Calculations on an O atom (bonded to 1 In and 3 Zn; 3.09 Å from the defect) at interstitial H (charge +1; as a hydroxyl; nearest metals Zn at 2.3 Å, In at 2.7 Å, Zn at 2.8 Å, In at 2.9 Å and Zn at 3.0 Å) in amorphous indium zinc oxide with an atomic In:Zn ratio of 1:2 with DFT-r2SCAN (remark: not checked against measurements; a learned potential made the glass; includes a lasting rearrangement of the glass; without the cell's charged background, about 0.2 eV higher per unit of positive charge; with the core hole its sign may differ) yield an initial-state O 1s binding-energy shift (relative to its element's mean in the defect-free film) of 0.04 eV and an initial-state O 1s binding-energy shift (relative to the same atom without the defect) of -0.42 eV.
Calculations on an O atom (bonded to 1 Ga and 3 Zn; 2.59 Å from the defect) at interstitial H (charge +1; as a hydroxyl; nearest metals Zn at 2.3 Å, Zn at 2.4 Å, Ga at 2.6 Å, Zn at 2.7 Å and Zn at 3.1 Å) in amorphous gallium zinc oxide with an atomic Ga:Zn ratio of 1:2 with DFT-r2SCAN (remark: not checked against measurements; a learned potential made the glass; includes a lasting rearrangement of the glass; without the cell's charged background, about 0.2 eV higher per unit of positive charge; with the core hole its sign may differ) yield an initial-state O 1s binding-energy shift (relative to its element's mean in the defect-free film) of 0.43 eV and an initial-state O 1s binding-energy shift (relative to the same atom without the defect) of 0.12 eV.
Calculations on an O atom (bonded to 2 In and 2 Ga; 3.99 Å from the defect) at interstitial H (charge -1; as a hydroxyl; nearest metals In at 2.6 Å, In at 2.6 Å, In at 2.6 Å, Ga at 2.8 Å and In at 2.9 Å) in amorphous indium gallium oxide with an atomic In:Ga ratio of 2:1 with DFT-r2SCAN (remark: not checked against measurements; a learned potential made the glass; it may ionize in a larger cell; metals trap two of the electrons, and in HSE06 such forms are almost never as stable as charge +1; without the cell's charged background, about 0.2 eV higher per unit of positive charge; with the core hole its sign may differ) yield an initial-state O 1s binding-energy shift (relative to its element's mean in the defect-free film) of -0.05 eV and an initial-state O 1s binding-energy shift (relative to the same atom without the defect) of -0.19 eV.
With DFT-r2SCAN, we obtain for an O atom (bonded to 2 Ga and 2 Zn; 3.16 Å from the defect) at an O vacancy holding one H (charge +1; as H on metal; the missing O was bonded to 1 In, 1 Ga and 2 Zn; nearest metals Zn at 1.9 Å, Zn at 2.0 Å, Ga at 2.4 Å, In at 2.4 Å and Zn at 2.9 Å) in amorphous phase of In-Ga-Zn-O with 1:3:6 cation stoichiometry (remark: not checked against measurements; a learned potential made the glass; without the cell's charged background, about 0.2 eV higher per unit of positive charge; with the core hole its sign may differ) an initial-state O 1s binding-energy shift (relative to its element's mean in the defect-free film) of 0.54 eV and an initial-state O 1s binding-energy shift (relative to the same atom without the defect) of 0.05 eV.
Calculations on an O atom (bonded to 1 In and 2 Zn; 3.90 Å from the defect) at interstitial H (charge -1; as a hydroxyl; nearest metals Zn at 2.4 Å, Zn at 2.4 Å, Zn at 2.7 Å, Zn at 2.8 Å and Zn at 2.9 Å) in amorphous indium zinc oxide with an atomic In:Zn ratio of 1:3 with DFT-r2SCAN (remark: not checked against measurements; a learned potential made the glass; it may ionize in a larger cell; metals trap two of the electrons, and in HSE06 such forms are almost never as stable as charge +1; includes a lasting rearrangement of the glass; without the cell's charged background, about 0.2 eV higher per unit of positive charge; with the core hole its sign may differ) yield an initial-state O 1s binding-energy shift (relative to its element's mean in the defect-free film) of -0.41 eV and an initial-state O 1s binding-energy shift (relative to the same atom without the defect) of -0.09 eV.
Calculations on an O atom (bonded to 2 Ga and 1 Zn; to 3 Ga and 1 Zn without the defect; 2.84 Å from the defect) at interstitial H (charge -1; as a hydroxyl; nearest metals Ga at 2.5 Å, Zn at 2.6 Å, Zn at 2.7 Å, Ga at 2.7 Å and Ga at 3.6 Å) in amorphous gallium zinc oxide with an atomic Ga:Zn ratio of 1:1 with DFT-r2SCAN (remark: not checked against measurements; a learned potential made the glass; metals trap two of the electrons; includes a lasting rearrangement of the glass; without the cell's charged background, about 0.2 eV higher per unit of positive charge; with the core hole its sign may differ) yield an initial-state O 1s binding-energy shift (relative to its element's mean in the defect-free film) of 0.22 eV and an initial-state O 1s binding-energy shift (relative to the same atom without the defect) of 0.37 eV.
With DFT-r2SCAN, we obtain for an O atom (bonded to 1 In, 1 Ga and 1 Zn; 3.27 Å from the defect) at interstitial H (charge -1; as a hydroxyl; nearest metals In at 2.7 Å, In at 2.7 Å, In at 2.7 Å, In at 2.8 Å and Ga at 3.1 Å) in amorphous phase of In-Ga-Zn-O with 3:1:1 cation stoichiometry (remark: not checked against measurements; a learned potential made the glass; metals trap two of the electrons, and in HSE06 such forms are almost never as stable as charge +1; includes a lasting rearrangement of the glass; without the cell's charged background, about 0.2 eV higher per unit of positive charge; with the core hole its sign may differ) an initial-state O 1s binding-energy shift (relative to its element's mean in the defect-free film) of -0.35 eV and an initial-state O 1s binding-energy shift (relative to the same atom without the defect) of -0.16 eV.
Calculations on an O atom (bonded to 2 Ga and 1 Zn; to 1 In, 2 Ga and 1 Zn without the defect; 3.89 Å from the defect) at an O vacancy holding one H (charge -1; as H on metal; the missing O was bonded to 1 In, 1 Ga and 2 Zn; nearest metals Zn at 1.9 Å, Zn at 2.0 Å, Ga at 2.2 Å, In at 2.2 Å and Ga at 3.4 Å) in amorphous phase of In-Ga-Zn-O with 1:4:1 cation stoichiometry with DFT-r2SCAN (remark: not checked against measurements; a learned potential made the glass; metals trap two of the electrons, and in HSE06 such forms are almost never as stable as charge +1; includes a lasting rearrangement of the glass; without the cell's charged background, about 0.2 eV higher per unit of positive charge; with the core hole its sign may differ) yield an initial-state O 1s binding-energy shift (relative to its element's mean in the defect-free film) of 0.05 eV and an initial-state O 1s binding-energy shift (relative to the same atom without the defect) of 0.12 eV.
Calculations on an O atom (bonded to 1 In and 2 Ga; 3.41 Å from the defect) at interstitial H (charge +1; as a hydroxyl; nearest metals Ga at 2.3 Å, Ga at 2.5 Å, Ga at 2.6 Å, Ga at 3.0 Å and Ga at 3.2 Å) in amorphous indium gallium oxide with an atomic In:Ga ratio of 1:5 with DFT-r2SCAN (remark: not checked against measurements; a learned potential made the glass; without the cell's charged background, about 0.2 eV higher per unit of positive charge; with the core hole its sign may differ) yield an initial-state O 1s binding-energy shift (relative to its element's mean in the defect-free film) of 0.11 eV and an initial-state O 1s binding-energy shift (relative to the same atom without the defect) of 0.04 eV.
Calculations on an O atom (bonded to 3 In and 1 Ga; to 2 In and 1 Ga without the defect; 2.16 Å from the defect) at an O vacancy (charge +2; the missing O was bonded to 1 In and 2 Ga; nearest metals Ga at 1.7 Å, Ga at 2.2 Å, In at 2.3 Å, Zn at 3.1 Å and In at 3.3 Å) in amorphous phase of In-Ga-Zn-O with 2:1:1 cation stoichiometry with DFT-r2SCAN (remark: not checked against measurements; a learned potential made the glass; includes a lasting rearrangement of the glass; without the cell's charged background, about 0.2 eV higher per unit of positive charge; with the core hole its sign may differ) yield an initial-state O 1s binding-energy shift (relative to its element's mean in the defect-free film) of 0.95 eV and an initial-state O 1s binding-energy shift (relative to the same atom without the defect) of 0.66 eV.
With DFT-r2SCAN, we obtain for an O atom (bonded to 1 Ga and 3 Zn; 3.02 Å from the defect) at interstitial H (charge +1; as a hydroxyl; nearest metals Zn at 2.6 Å, Ga at 2.8 Å, In at 2.8 Å, In at 2.8 Å and Ga at 2.9 Å) in amorphous In-Ga-Zn oxide (In:Ga:Zn = 2:1:3) (remark: not checked against measurements; a learned potential made the glass; includes a lasting rearrangement of the glass; without the cell's charged background, about 0.2 eV higher per unit of positive charge; with the core hole its sign may differ) an initial-state O 1s binding-energy shift (relative to its element's mean in the defect-free film) of 0.33 eV and an initial-state O 1s binding-energy shift (relative to the same atom without the defect) of 0.15 eV.
Calculations on an O atom (bonded to 3 Ga; 2.92 Å from the defect) at an O vacancy (charge 0; the missing O was bonded to 4 Ga; nearest metals Ga at 2.0 Å, Ga at 2.1 Å, Ga at 2.3 Å, Ga at 2.3 Å and Ga at 3.1 Å) in Ga2O3 in the amorphous phase with DFT-r2SCAN (remark: not checked against measurements; a learned potential made the glass; with the core hole its sign may differ) yield an initial-state O 1s binding-energy shift (relative to its element's mean in the defect-free film) of 0.44 eV and an initial-state O 1s binding-energy shift (relative to the same atom without the defect) of 0.05 eV.
Calculations on an O atom (bonded to 4 In; 2.82 Å from the defect) at an O vacancy holding one H (charge +1; as H on metal; the missing O was bonded to 3 In; nearest metals In at 2.0 Å, In at 2.3 Å, In at 2.3 Å, Zn at 3.0 Å and In at 3.4 Å) in amorphous In-Zn oxide (In:Zn = 5:1) with DFT-r2SCAN (remark: not checked against measurements; a learned potential made the glass; without the cell's charged background, about 0.2 eV higher per unit of positive charge; with the core hole its sign may differ) yield an initial-state O 1s binding-energy shift (relative to its element's mean in the defect-free film) of 0.43 eV and an initial-state O 1s binding-energy shift (relative to the same atom without the defect) of 0.14 eV.
Calculations on an O atom (bonded to 2 Ga and 1 Zn; 2.66 Å from the defect) at an O vacancy holding two H (charge 0; as two H on metals; the missing O was bonded to 2 Ga and 1 Zn; nearest metals Ga at 1.7 Å, Ga at 1.9 Å, Zn at 2.0 Å, Zn at 3.0 Å and Ga at 3.1 Å) in amorphous gallium zinc oxide with an atomic Ga:Zn ratio of 2:1 with DFT-r2SCAN (remark: not checked against measurements; a learned potential made the glass; with the core hole its sign may differ) yield an initial-state O 1s binding-energy shift (relative to its element's mean in the defect-free film) of -0.39 eV and an initial-state O 1s binding-energy shift (relative to the same atom without the defect) of -0.05 eV.
With DFT-r2SCAN, we obtain for an O atom (bonded to 2 In and 1 Ga; 3.64 Å from the defect) at interstitial H (charge -1; as H on metal; nearest metals Zn at 1.6 Å, In at 1.9 Å, In at 2.8 Å, Ga at 3.1 Å and In at 3.4 Å) in amorphous phase of In-Ga-Zn-O with 3:2:1 cation stoichiometry (remark: not checked against measurements; a learned potential made the glass; usually not the lowest form at this charge; includes a lasting rearrangement of the glass; without the cell's charged background, about 0.2 eV higher per unit of positive charge; with the core hole its sign may differ) an initial-state O 1s binding-energy shift (relative to its element's mean in the defect-free film) of 0.01 eV and an initial-state O 1s binding-energy shift (relative to the same atom without the defect) of -0.04 eV.
With DFT-r2SCAN, we obtain for an O atom (bonded to 1 In and 2 Ga; 3.16 Å from the defect) at interstitial H (charge +1; as a hydroxyl; nearest metals Ga at 2.4 Å, In at 2.6 Å, In at 2.7 Å, In at 2.9 Å and Ga at 3.1 Å) in amorphous indium gallium oxide with an atomic In:Ga ratio of 1:2 (remark: not checked against measurements; a learned potential made the glass; without the cell's charged background, about 0.2 eV higher per unit of positive charge; with the core hole its sign may differ) an initial-state O 1s binding-energy shift (relative to its element's mean in the defect-free film) of -0.34 eV and an initial-state O 1s binding-energy shift (relative to the same atom without the defect) of 0.04 eV.
Calculations on an O atom (bonded to 4 In; 3.14 Å from the defect) at an O vacancy holding two H (charge +2; as one H on metal and a hydroxyl; the missing O was bonded to 1 In and 2 Zn; nearest metals Zn at 1.9 Å, Zn at 2.0 Å, In at 2.1 Å, In at 3.3 Å and Ga at 3.4 Å) in amorphous In-Ga-Zn oxide (In:Ga:Zn = 3:1:2) with DFT-r2SCAN (remark: not checked against measurements; a learned potential made the glass; without the cell's charged background, about 0.2 eV higher per unit of positive charge; with the core hole its sign may differ) yield an initial-state O 1s binding-energy shift (relative to its element's mean in the defect-free film) of 0.06 eV and an initial-state O 1s binding-energy shift (relative to the same atom without the defect) of 0.09 eV.
Calculations on an O atom (bonded to 1 In, 1 Ga and 2 Zn; 2.82 Å from the defect) at an O vacancy with one H 3.6 Å away (charge -1; as H on metal; the missing O was bonded to 2 In, 1 Ga and 1 Zn; the metals nearest to the vacant site are Zn at 1.8 Å, In at 1.8 Å, Zn at 2.5 Å, In at 2.7 Å and In at 3.5 Å) in amorphous phase of In-Ga-Zn-O with 4:1:1 cation stoichiometry with DFT-r2SCAN (remark: not checked against measurements; a learned potential made the glass; it may ionize in a larger cell; metals trap two of the electrons, and in HSE06 such forms are almost never as stable as charge +1; without the cell's charged background, about 0.2 eV higher per unit of positive charge; with the core hole its sign may differ) yield an initial-state O 1s binding-energy shift (relative to its element's mean in the defect-free film) of -0.16 eV and an initial-state O 1s binding-energy shift (relative to the same atom without the defect) of -0.04 eV.
Calculations on an O atom (bonded to 3 In and 1 Zn; 3.00 Å from the defect) at interstitial H (charge -1; as H on metal; nearest metals In at 1.8 Å, In at 1.8 Å, In at 3.2 Å, In at 3.5 Å and In at 3.6 Å) in amorphous indium zinc oxide with an atomic In:Zn ratio of 2:1 with DFT-r2SCAN (remark: not checked against measurements; a learned potential made the glass; usually not the lowest form at this charge; includes a lasting rearrangement of the glass; without the cell's charged background, about 0.2 eV higher per unit of positive charge; with the core hole its sign may differ) yield an initial-state O 1s binding-energy shift (relative to its element's mean in the defect-free film) of -0.14 eV and an initial-state O 1s binding-energy shift (relative to the same atom without the defect) of 0.07 eV.
With DFT-r2SCAN, we obtain for an O atom (bonded to 3 Ga; 3.05 Å from the defect) at an O vacancy with one H 4.0 Å away (charge +1; as H on metal; the missing O was bonded to 3 Ga; the metals nearest to the vacant site are Ga at 1.7 Å, Ga at 2.1 Å, Ga at 2.4 Å, Ga at 3.0 Å and Ga at 3.4 Å) in amorphous gallium zinc oxide with an atomic Ga:Zn ratio of 5:1 (remark: not checked against measurements; a learned potential made the glass; includes a lasting rearrangement of the glass; without the cell's charged background, about 0.2 eV higher per unit of positive charge; with the core hole its sign may differ) an initial-state O 1s binding-energy shift (relative to its element's mean in the defect-free film) of 0.70 eV and an initial-state O 1s binding-energy shift (relative to the same atom without the defect) of 0.43 eV.
Calculations on an O atom (bonded to 1 Ga and 3 Zn; 2.66 Å from the defect) at an O vacancy holding two H (charge 0; as two H on metals; the missing O was bonded to 4 Zn; nearest metals Zn at 2.0 Å, Zn at 2.1 Å, Zn at 2.4 Å, Zn at 2.8 Å and Zn at 2.9 Å) in amorphous Ga-Zn oxide (Ga:Zn = 1:5) with DFT-r2SCAN (remark: not checked against measurements; a learned potential made the glass; includes a lasting rearrangement of the glass; with the core hole its sign may differ) yield an initial-state O 1s binding-energy shift (relative to its element's mean in the defect-free film) of 0.10 eV and an initial-state O 1s binding-energy shift (relative to the same atom without the defect) of -0.72 eV.
With DFT-r2SCAN, we obtain for an O atom (bonded to 1 In and 2 Ga; 3.81 Å from the defect) at an O vacancy (charge +2; the missing O was bonded to 2 Ga and 1 Zn; nearest metals Zn at 2.1 Å, Ga at 2.3 Å, Ga at 2.9 Å, Ga at 3.0 Å and Zn at 3.7 Å) in amorphous In-Ga-Zn oxide (In:Ga:Zn = 1:2:1) (remark: not checked against measurements; a learned potential made the glass; without the cell's charged background, about 0.2 eV higher per unit of positive charge; with the core hole its sign may differ) an initial-state O 1s binding-energy shift (relative to its element's mean in the defect-free film) of -0.48 eV and an initial-state O 1s binding-energy shift (relative to the same atom without the defect) of -0.13 eV.
Calculations on an O atom (bonded to 2 In, 1 Ga and 1 Zn; to 1 In, 1 Ga and 1 Zn without the defect; 3.01 Å from the defect) at an O vacancy holding one H (charge -1; as H on metal; the missing O was bonded to 1 In, 1 Ga and 2 Zn; nearest metals Zn at 1.8 Å, Zn at 1.9 Å, Ga at 2.1 Å, In at 2.4 Å and In at 3.4 Å) in amorphous phase of In-Ga-Zn-O with 2:3:1 cation stoichiometry with DFT-r2SCAN (remark: not checked against measurements; a learned potential made the glass; metals trap two of the electrons, and in HSE06 such forms are almost never as stable as charge +1; without the cell's charged background, about 0.2 eV higher per unit of positive charge; with the core hole its sign may differ) yield an initial-state O 1s binding-energy shift (relative to its element's mean in the defect-free film) of -0.29 eV and an initial-state O 1s binding-energy shift (relative to the same atom without the defect) of 0.03 eV.
Calculations on an O atom (bonded to 4 In; 3.69 Å from the defect) at an O vacancy holding two H (charge +2; as one H on metal and a hydroxyl; the missing O was bonded to 2 In and 2 Zn; nearest metals Zn at 1.9 Å, In at 2.1 Å, Zn at 2.6 Å, In at 3.0 Å and In at 3.6 Å) in amorphous indium zinc oxide with an atomic In:Zn ratio of 1:1 with DFT-r2SCAN (remark: not checked against measurements; a learned potential made the glass; without the cell's charged background, about 0.2 eV higher per unit of positive charge; with the core hole its sign may differ) yield an initial-state O 1s binding-energy shift (relative to its element's mean in the defect-free film) of 0.42 eV and an initial-state O 1s binding-energy shift (relative to the same atom without the defect) of -0.09 eV.